Calculated properties

aqueous-phase reaction between HF and GeF3(SnH3) forming GeF4 and SnH4, non-ionized species at 1 mol·L⁻¹ in pure water, solvent not modeled explicitly | DLPNO-CCSD(T)/CBS//B3LYP-D4 plus ωB97M-V/SMD solvation (remark: checked against only a few measurements; the continuum hydrates HF too weakly) | ΔG_rxn at 25 °C: 56.0 kJ mol⁻¹